According to r2SCAN+U, the potassium sodium nickel oxide KNaNi2O4 in Pmm2 has a formation energy per atom of -1.13 eV/atom.
At the PBE level, Mg6SiSb2Te in P-4m2 shows a formation energy per atom of -0.40 eV/atom.
According to HSE06, the lanthanum tantalum oxide LaTaO4 in I4_1/a has a formation energy per atom of -3.35 eV/atom.
At the r2SCAN level, IrPS in Pmn2_1 shows a formation energy per atom of -0.84 eV/atom.
According to r2SCAN, Mn(IO3)2 in P2_1 has a formation energy per atom of -0.73 eV/atom. When Mn(IO3)2 (phase not stated) is measured, the formation enthalpy is -0.7772 eV/atom (298 K, solubility versus temperature).
At the r2SCAN level, the cesium tantalum chloride CsTaCl6 in P4_2/mcm shows a formation energy per atom of -1.81 eV/atom. Experimentally, CsTaCl6 (phase not stated) has a formation enthalpy of -1410 kJ/mol, or -1.8267 eV/atom (single crystal, 298 K).
At the r2SCAN level, RhSbAs in P21/c shows a formation energy per atom of -0.56 eV/atom.
According to r2SCAN, LiRh(AsO4)F in P-1 has a formation energy per atom of -1.58 eV/atom.
According to r2SCAN+rVV10, KBaPb6 intermetallic in P-6m2 has a formation energy per atom of -0.34 eV/atom.
At the PBE level, Cs2NaHoF6 elpasolite shows a formation energy per atom of -3.34 eV/atom.
According to r2SCAN+rVV10, the sodium gold arsenide Na5AuAs2 in R-3m has a formation energy per atom of -0.55 eV/atom.
At the r2SCAN level, ordered W0.75Mo0.25B in Pmm2 shows a formation energy per atom of -0.41 eV/atom.
At the r2SCAN+U level, NiTeO4 in P2_1/c shows a formation energy per atom of -1.22 eV/atom.
According to r2SCAN, the lithium silver aluminum sulfide LiAgAl2S4 in Pc has a formation energy per atom of -1.20 eV/atom.
At the r2SCAN level, LaPt2Sn2 intermetallic in P6_3/mmc shows a formation energy per atom of -0.91 eV/atom.
At the r2SCAN+U level, the lithium cobalt iron fluoride LiCoFeF6 in P321 shows a formation energy per atom of -2.67 eV/atom.
According to r2SCAN, the potassium lithium fluoride KLi2F3 in Immm has a formation energy per atom of -3.08 eV/atom.
At the r2SCAN level, Li4Sn5Bi3 in R3m shows a formation energy per atom of -0.22 eV/atom.
According to r2SCAN+U, the cobalt palladium chloride CoPd3Cl8 in R-3m has a formation energy per atom of -0.70 eV/atom.
At the PBE level, EuAg5 intermetallic in P6/mmm shows a formation energy per atom of -0.19 eV/atom.
According to r2SCAN+rVV10, Rb2BaPb in Fm-3m has a formation energy per atom of -0.11 eV/atom.
According to PBEsol, Cu2Fe2TeSeS2 in C2 has a formation energy per atom of -0.19 eV/atom.
According to PBE, DyAsS in Pnma has a formation energy per atom of -1.57 eV/atom.
At the PBE level, Lu2TiRe2Si4 in P21/c shows a formation energy per atom of -0.68 eV/atom.